Simulation summary

Be4IrGa [F-43m] was studied in RPA@r²SCAN, where its formation energy equals -0.44 eV/atom.
Within r²SCAN, Cd3Mg2O5 [I4/mmm] (remark: without LO-TO splitting) is found to have a highest zone-center phonon of 609 cm-1.
Within r²SCAN, Al7Hf [Fm-3m] is found to have a density of 4.581 g/cm³, a mean distance to the nearest neighbour of 2.866 Å, a lattice constant a of 8.106 Å and a mean distance from the Al site to its 12 nearest neighbours of 2.866 Å.
Rb2SeCl6 [Fm-3m] was studied in HSE06, where its calculated band gap equals 3.23 eV.